First-principles data

r2SCAN+rVV10 run on borophosphosilicate glass (Si₂₈B₆P₄O₇₅, B:P:Si = 3:2:14), reaction Si-O + H2O → Si-OH + H-O of one molecule with one Si-O bond, at one 1.65 Å bond picked for a low product, with the attacked Si bonded to 4 O, and the leaving O to 1 P and 1 Si at an angle of 137° to the bond, in the product (remark: the glass is a bond-switching model) finished: net Bader charge of the silicon atom under attack = 3.26 e, leaving O Bader charge = -1.45 e, net atomic charge of the molecule's O from Bader analysis = -1.46 e, Bader charge on the transferred H atom = 0.69 e
HSE06 run on N_O defect in a-In-Ga-O (In/Ga = 2/1), at an O site originally bonded to Ga at 1.87 Å, Ga at 1.89 Å, In at 2.41 Å, In at 2.47 Å (remark: a learned potential made the glass; not checked against measurements, and a related check on crystals missed; one site in one model) finished: (−/+) CTL above the VBM = 1.10 eV
transition-state theory on rev-vdW-DF2//r2SCAN+rVV10 run on a-HfO₂ with an OH site density of 6.7 sites/nm², tricarbonyl(trimethylenemethane)ruthenium adsorbed on a full inhibitor layer of bis(dimethylamino)dimethylsilane (bound by SiMe2(NMe2)2 + H* → SiC4H12N* + C2H7N; 1.7 per nm²), 1.19 nm² cell, gas at 10 Pa (remark: not checked against measurements; one patch of a glass that a learned potential made; with estimated vibrations) finished: log10(equilibrium coverage) of the molecularly adsorbed species at 250 °C, as a fraction of sites and with reactions neglected = -10.7
DD-r2SCAN run on cassiterite (tin dioxide), C on the O site (CO), in its lowest form at each charge (remark: the supercell may bias an open shell's anisotropy; not checked against measurements) finished: change in formation energy per unit tensile biaxial strain in the (001) plane for charge state -1 with the Fermi level at the valence band maximum = -134 meV/%, ∂E_form/∂ε for [100] uniaxial loading with free lateral relaxation, tensile strain positive, charge -1, Fermi energy at the VBM = -27 meV/%
r2SCAN run on Pca2₁ Hf₀.₅Zr₀.₅O₂ with In on 3.12% and Ta on 3.12% of the cation sites, stress-free, one quasi-random Hf15Zr15InTaO64 cell, uniform polarization reversal through the tetragonal structure (remark: the same calculation in r2SCAN+rVV10 missed its lab check; real films switch at far lower fields) finished: forward intrinsic coercive field (maximum-slope estimate from the switching path) = 13.4 MV/cm, intrinsic coercive field for backward switching, from the steepest slope of the energy path = 14.4 MV/cm
r2SCAN run on F at the Σ9 (114)[1-10] symmetric tilt grain boundary in bcc Mo, interstitial, 2.37 solute atoms per nm² finished: minimum F-Mo internuclear distance = 2.15 Å, QTAIM (Bader) atomic charge of the F solute = -0.82 e, solute-induced expansion normal to the boundary (relative to the clean boundary) = 0.17 Å
PBE0-D3(BJ)//ωB97X-D3(BJ) run on gas-phase dissociative ionization e⁻ + Ta(NEt)I3 → Ta(NEt)I2 + I⁺ + 2 e⁻ (remark: not checked against measurements; includes a large, rough spin-orbit shift) finished: thermochemical threshold at 0 K = 13.89 eV
PBEsol on r2SCAN+rVV10 geometries run on CaTiO₃ (perovskite, 8 f.u. cell, 7 Sn in place of Ti), one quasi-random cell, stress-free, space group P-1, pseudocubic axes a ≤ b ≤ c (remark: this method missed its lab check) finished: electronic dielectric constant along a = 4.47, high-frequency dielectric constant along b = 4.52, high-frequency dielectric constant along c = 4.51
r2SCAN+rVV10 run on α-In2Se3-type monolayer of Ga2S3 at the transition state of uniform reversal with its dipole like the polar form's, the polar form is taken with its fourfold metal below and sixfold above, in an applied vertical field D/ε0, positive upward, atoms held fixed (remark: not checked against measurements) finished: relative energy with respect to the polar structure at 2 V/nm = 75.91 meV per 5-atom cell
LAK on r2SCAN geometries run on amorphous 3:1:1 indium-gallium-zinc oxide, In atom (neighbours O at 2.08, 2.08, 2.12 and 2.14 Å; H at 1.82 Å; nearest metal Zn at 3.28 Å; 1.82 Å from the defect) at an O vacancy holding one H (charge +1; as H on metal; the missing O was bonded to 3 In; nearest metals In at 2.1 Å, In at 2.1 Å, In at 2.1 Å, Ga at 3.5 Å and In at 3.8 Å) (remark: such values missed their lab check, which had only other elements; a learned potential made the glass) finished: C_Q(¹¹⁵In) = 328 MHz, asymmetry parameter η of the electric field gradient tensor = 0.12
r2SCAN-D4//ωB97X-D3(BJ) run on gas-phase dissociative ionization e⁻ + SiH2(tBu) → SiH2 + tBu⁺ + 2 e⁻ (remark: not checked against measurements) finished: thermochemical threshold at 0 K = 9.20 eV
B2GP-PLYP-D3(BJ)//ωB97X-D3(BJ) run on the gas-phase dissociative ionization e⁻ + ZrCl(OMe)2 → ZrCl(OMe)⁺ + OCH3 + 2 e⁻ (remark: not checked against measurements) finished: thermochemical threshold at 0 K = 11.72 eV
HSE06 on r2SCAN geometries run on amorphous InGaZnO4 of low density (5.24 g/cm³), Ga atom (bonded to 4 O; 2.76 Å from the defect) at interstitial H (charge -1; as H on metal; nearest metals In at 1.8 Å, In at 1.9 Å, Zn at 2.6 Å, Ga at 2.8 Å and In at 3.4 Å) (remark: such values missed their lab check; a learned potential made the glass; usually not the lowest form at this charge; includes a lasting rearrangement of the glass; the sign means little, as η is near 1) finished: ⁷¹Ga quadrupole coupling C_Q (eQV_zz/h) = 15.8 MHz
PBEsol on r2SCAN+rVV10 geometries run on a free-standing (-111) film of 6 cation layers cut from monoclinic (P21/c) Hf0.5Zr0.5O2, Hf and Zr in alternate planes, bare, doped with 2 Gd for Hf and 1 O vacancy per 44 Å² cell, dopants in the second cation layer (remark: the same calculation in r2SCAN+rVV10 missed its lab check; includes a move of the O vacancy to the surface) finished: segregation energy (mid-film reference, negative values favorable) = -0.508 eV per Gd
G₀W₀@r2SCAN + r2SCAN relaxation energies run on Al₇InN₈ (Cm, no. 8), Pb on the In site (PbIn), an ordered alloy (remark: spin-orbit coupling matters here, and is left out; the host's gap may be too narrow; not converged with the cell's size; not checked against measurements) finished: (0/+) CTL above the VBM = 3.71 eV, (−/0) CTL above the VBM = 3.93 eV
rev-vdW-DF2//r2SCAN+rVV10 run on CH2 adsorbed on Si(100)-(2×1), with one Cl on each dimer atom, coverage 0.85 per nm², reacted: its C on 2 Si, inserted into a surface bond, and in the surface 1 Si-Si bond opened (remark: not checked against measurements; other products may be lower) finished: reactive chemisorption energy, gas-phase reference (negative = exothermic) = -4.84 eV
r2SCAN+rVV10 run on one Cd atom on free-standing graphene with a divacancy, at its deepest site finished: normal distance to the central plane of the 2D layer = 0.34 Å, QTAIM charge of Cd = 0.94 e, Hirshfeld spin population of Cd, N↑ − N↓ = 0.00 Bohr magnetons, total magnetic moment = 0 Bohr magnetons, r_min(Cd–C) = 2.02 Å
RPBE//rev-vdW-DF2 run on atomic Rh adsorbed on Rh(111) precovered with 3.0 PF3 per nm², 1.01 nm² cell (remark: the same calculation in rev-vdW-DF2 missed its lab check on clean surfaces) finished: formation energy with solid elemental Rh as reference = 1.51 eV, change in E_ads with respect to the pristine surface (positive = less strongly bound) = 0.15 eV
r2SCAN run on 4H-silicon carbide, F–N defect pair (Fᵢ–N_C), 4H polytype, charge 0, on the C site with 4 Si at 1.89 Å, atom: F with 3 Si at 1.80 to 1.98 Å, 1 N at 2.21 Å and 4 C at 2.26 to 2.29 Å, part of the defect finished: net Bader charge on F in the ground state = -0.98 e
rev-vdW-DF2 run on bond scission in SiH₂OCH(CH₃)₂* giving CH₃CH(CH₃)O* and SiH₂* on C49-TiSi₂(021) terminated by Si atoms (lattice constants a < c < b) finished: breaking O-Si bond distance at the TS = 2.25 Å, magnitude of the imaginary vibrational wavenumber at the saddle point, slab kept rigid = 89 cm^-1, total net Bader charge of the adsorbed species in the TS geometry = -0.89 e, E_ZPE(TS) − E_ZPE(IS) = -0.03 eV
r2SCAN+rVV10 run on Pca2₁ Hf₀.₅Zr₀.₅O₂ with Y on 12.5% and W on 6.25% of the cation sites, stress-free, one quasi-random Hf13Zr13Y4W2O64 cell finished: ⟨ε^S⟩, static relative permittivity = 24.4, long-axis (a) static dielectric constant, strain-clamped = 20.4, constant-strain static dielectric constant, b-axis component = 27.0, static dielectric constant along the polar c axis at fixed strain = 25.8
scalar-relativistic r2SCAN run on an isolated pair of neutral Kr and Mo atoms, lowest electronic state found, spin-unrestricted finished: ⟨S**2⟩ at r = 1.3 Å = 2.01, ⟨S**2⟩ at r = 1.4 Å = 6.02, ⟨S**2⟩ at r = 1.5 Å = 6.02, ⟨S**2⟩ at r = 1.6 Å = 6.03, ⟨S**2⟩ at r = 1.8 Å = 6.03, ⟨S**2⟩ at r = 2 Å = 6.04
LAK ΔSCF on r2SCAN geometries run on amorphous 5:1:3 indium-gallium-zinc oxide, Ga atom (neighbours O at 1.80, 1.84 and 1.91 Å; H at 1.65 Å; nearest metal Zn at 3.15 Å; 1.65 Å from the defect) at an O vacancy holding one H (charge -1; as H on metal; the missing O was bonded to 2 In, 1 Ga and 1 Zn; nearest metals Ga at 2.0 Å, In at 2.2 Å, In at 2.2 Å, Zn at 2.3 Å and In at 3.4 Å) (remark: not checked against measurements; a learned potential made the glass; it may ionize in a larger cell; metals trap two of the electrons, and in HSE06 such forms are almost never as stable as charge +1; without the cell's charged background, about 0.2 eV higher per unit of positive charge) finished: Ga 2p core-level binding energy shift relative to the Ga average in the defect-free film = -0.23 eV
HISS run on Ga DB (As_2O back-bonded) near Al₂O₃/GaAs(001) with Ga termination, 0.5 Å into the GaAs from interface 2, the lower cation-terminated (001) face of GaAs against Al2O3, total charge 0, reaction: Ga• + HF → Ga-F + H (remark: one path at one site in one model; the released atom ends up bonded, not free; not checked against measurements) finished: initial-state energy, EIS, with the lone neutral dangling bond and HF in the gas phase as the energy zero = 0.22 eV, energy at the top of the minimum-energy path relative to the unreacted neutral dangling bond and isolated HF = 0.32 eV, EFS relative to neutral DB + HF(g) = -1.12 eV, total-energy change from separated reactants to separated products = 0.35 eV
LAK run on B2 InY, r2SCAN structure finished: average Fermi velocity = 6.42 ×10⁵ m/s
r2SCAN run on HfZrO4 (Pc), Al on Hf's site next to Al on Hf's site, polar orthorhombic phase, Hf and Zr in alternate (001) planes, charge -2 finished: Bader charge on a single O atom at 3.7 Å from the defect centre, the higher of 2 distinct values there = -1.26 e, q_Bader(Hf) for one atom 4.3 Å from the defect center = 2.64 e, q_Bader(Zr) for one atom 5.3 Å from the defect center = 2.65 e
transition-state theory on rev-vdW-DF2//r2SCAN+rVV10 run on bare Si-Co-Si-terminated CoSi₂(111) surface, (dimethylamino)trimethylsilane adsorbed, 1.10 nm² cell (remark: not checked against measurements) finished: Arrhenius activation energy Ea,des for desorption of the intact molecule, T = 250 °C = 0.79 eV, lg(k_des/s⁻¹), molecular desorption, T = 150 °C = 9.7, lg(k_des/s⁻¹), molecular desorption, T = 250 °C = 11.5, lg(k_des/s⁻¹), molecular desorption, T = 350 °C = 12.7
PBE0-D3(BJ) on r2SCAN+rVV10 geometries run on hydrogenated amorphous silicon carbonitride (SiCN:H) with 21% H (modelled as Si46N32C26H28), reaction Si-C + HF → Si-F + H-C of one molecule with one Si-C bond, at one 1.88 Å bond picked as typical, with the attacked Si bonded to 4 C, and the leaving C to 1 H and 3 Si at angles of 92°, 113° and 137° to the bond (remark: the glass is a bond-switching model; this glass's gap and easiest reactions may be those of defects) finished: calculated Eg (Γ point, unreacted cell without the molecule) = 4.64 eV, calculated zone-center band gap of the supercell with the intact molecule next to the reaction site = 4.62 eV, calculated supercell band gap at Γ in the product state = 4.58 eV
a collision-limit estimate on ωB97M-V//PBE0-D3(BJ) run on gas-phase reaction Si(SiMe3)4 → Si(SiMe3)3 + SiMe3 (remark: not checked against measurements) finished: maximum possible log10 k∞ at 200 °C, k∞ in s⁻¹ = -15.3, maximum possible log10 k∞ at 300 °C, k∞ in s⁻¹ = -8.9, maximum possible log10 k∞ at 400 °C, k∞ in s⁻¹ = -4.4
r2SCAN run on Σ13 (320)[001] symmetric tilt grain boundary in diamond-cubic Ge (remark: not checked against measurements) finished: GBE (grain boundary energy) = 0.548 J m-2, grain-boundary free volume per unit area = 0.02 Å
PBEsol + Boltzmann transport with a constant mean free path run on GaGeSr (P6₃/mmc, no. 194), r2SCAN structure (remark: not checked against measurements) finished: transverse orbital magnetoresistance Δρ/ρ at Bλ = 100 T nm (averaged over three axes) = 1.2 %, transverse orbital magnetoresistance Δρ/ρ at Bλ = 1000 T nm (averaged over three axes) = 37 %, longitudinal orbital magnetoresistance Δρ/ρ at Bℓ = 100 T nm, averaged over three axes = 0.38 %, longitudinal orbital magnetoresistance Δρ/ρ at Bℓ = 1000 T nm, averaged over three axes = 13 %
CCSD(T)//PBE0-D3(BJ) run on the gas-phase reaction Sc(OMe)3 → ScH(OMe)2 + HCHO (remark: not checked against measurements) finished: reaction enthalpy change, ΔH_rxn (298 K) = 267.7 kJ mol⁻¹